First-principles data

Na2HCl, (11-20)-oriented film, ~7 Å thick ({110} of the parent cubic lattice), outermost Cl replaced by I; SCAN; ionization potential (IP) 5.55 eV